First-principles data

We ran LAK on a (1 0 0) slab of ordered Cd0.4Zn0.6Se0.8Te0.2 (space group Imm2, No. 44) (8.5 Å thick) and found that its IP is 5.82 eV. When a (11-20) slab of ordered In0.4Ga0.6As (space group R3m, No. 160) (8.2 Å thick) is calculated with r2SCAN+D3(BJ), the IP is 5.19 eV. We ran PBE on a (1 0 0) slab of ordered In0.4Ga0.6P (space group Imm2, No. 44) (4.0 Å thick) and found that its IP is 5.55 eV. When a (10-10) slab of wurtzite HgTe (15.9 Å thick) is calculated with PBE, the IP is 4.80 eV. Measurements on HgTe (F-43m) find an ionisation energy of 5.5 eV (photoelectric threshold). We ran PBEsol on a (0 0 1) slab of K3SbS4 (space group I-43m, No. 217) (11.5 Å thick) and found that its IP is 5.79 eV. When a (11-20) slab of ordered Mg0.5Zn0.5O (space group P3m1, No. 156) (4.9 Å thick) is calculated with PBE, the IP is 5.63 eV. We ran optB88-vdW on a (0 0 1) slab of monoclinic HfO2 (7.8 Å thick) and found that its IP is 7.46 eV. When a two-dimensional structure of WS2 is calculated with revTPSS, the IP is 5.75 eV. We ran PBEsol on a (1 1 0) slab of GaAs (4.1 Å thick) and found that its IP is 5.19 eV. In the lab, it shows an ionisation energy of 5.5 eV (zinc blende, single crystal, (110) face, cleaved in UHV). When a sheet of alpha-SnO (space group P4/nmm) (3 layers) is calculated with PBEsol+D3(BJ), the IP is 4.35 eV. In the lab, SnO (P4/nmm) shows an ionisation energy of 4.65 eV (film, p-type, measured in air, photoelectron spectroscopy in air). When a two-dimensional structure of Bi3SbTe6 is calculated with PBEsol, the IP is 5.22 eV. We ran HSE06@PBE on the (110) surface of orthorhombic tridymite (SiO2) (space group C2221) (4.4 Å film) and found that its IP is 9.74 eV. In the lab, SiO2 (amorphous) shows an ionisation energy of 9.4 eV. We ran rev-vdW-DF2 on a two-dimensional structure of BN (space group P-6m2, No. 187) (2-layer-thick film) (remark: doubtful) and found that its IP is 6.04 eV. We ran r2SCAN+D3(BJ) on a two-dimensional structure of ordered ThSe0.5S2.5 (space group Pm, No. 6) (2-layer-thick film) (remark: doubtful) and found that its IP is 6.36 eV. When a two-dimensional structure of Hf2SnS6 is calculated with HSE06, the IP is 7.21 eV. When a (11-20) slab of GaBP2 (space group P3m1, No. 156) (3.5 Å thick) is calculated with HSE06@PBE, the IP is 6.03 eV.